1. Ni-Pt-Zn compound Ni4PtZn5 [P4/mmm]: r²SCAN unscreened free-electron (Drude) plasma energy 6.03 eV, minimum Drude plasma frequency over polarization directions 5.57 eV, lowest plasmon frequency 13.12 eV, quasi-static Q_LSPR (−ε_1/ε_2) at 633 nm 0.56, total solar absorptance of an opaque surface 37 %, visible light transmission (VLT) through a 10 nm film 34 %